Calculated properties

According to r²SCAN+rVV10, BiSbSTe2 in R3m, no. 160 has a minimum optical phonon frequency ω_min at the Γ point (imaginary modes negative) of 38.73 cm^-1.

At the PBE level, In4NP2As in R3m, no. 160 shows a minimum optical phonon frequency ω_min at the Γ point (imaginary modes negative) of 35.13 cm^-1.

According to SevenNet-0 (machine-learned potential), TiSnS4 in Imma, no. 74 has a minimum optical phonon frequency ω_min at the Γ point (imaginary modes negative) of 48.51 cm^-1.

At the PBEsol level, TaNb3N4 in Imm2, no. 44 shows a minimum optical phonon frequency ω_min at the Γ point (imaginary modes negative) of 155.0 cm^-1.